{"formula": "InGaZnO4 quenched into the amorphous state at 3 K ps⁻¹", "case": "O atom (bonded to 1 In, 1 Ga and 2 Zn at 1.86 to 2.17 Å) (the lower in coupling of 2 such), defect-free, quenched sample 1", "xc": "HSE06 on r2SCAN geometries", "remark": "such values missed their lab check; a learned potential made the glass", "¹⁷O C_Q [MHz]": 2.45}
{"formula": "amorphous In-Ga-Zn oxide (In:Ga:Zn = 3:1:1)", "case": "O atom (neighbours In at 2.07 Å (which has 4 O), In at 2.14 Å (6 O), In at 2.17 Å (6 O); 1.89 Å from the defect) at an O vacancy holding one H (charge +1; as H on metal; the missing O was bonded to 3 In; nearest metals In at 2.1 Å, In at 2.1 Å, In at 2.1 Å, Ga at 3.5 Å and In at 3.8 Å)", "xc": "LAK on r2SCAN geometries", "remark": "such values missed their lab check; a learned potential made the glass", "¹⁷O C_Q [MHz]": 3.99, "EFG asymmetry parameter η": 0.78}
{"formula": "amorphous In-Ga oxide (In:Ga = 3:1)", "case": "O atom (bonded to 3 In and 1 Ga; 2.96 Å from the defect) at an O vacancy (charge +2; the missing O was bonded to 1 In and 2 Ga; nearest metals Ga at 2.0 Å, Ga at 2.1 Å, In at 2.2 Å, Ga at 3.2 Å and In at 3.2 Å)", "xc": "r2SCAN", "remark": "such values missed their lab check; a learned potential made the glass; the sign means little, as η is near 1", "¹⁷O C_Q [MHz]": -2.51, "EFG asymmetry parameter η": 0.92}
{"formula": "amorphous InGaZnO_x (In/Ga/Zn molar ratio 2/3/1)", "case": "O atom (bonded to 2 Ga and 1 Zn; 2.83 Å from the defect) at interstitial H (charge +1; as a hydroxyl; nearest metals Ga at 2.4 Å, Ga at 2.5 Å, Ga at 2.8 Å, Ga at 2.8 Å and In at 3.2 Å)", "xc": "HSE06 on r2SCAN geometries", "remark": "such values missed their lab check; a learned potential made the glass", "¹⁷O C_Q [MHz]": 6.58}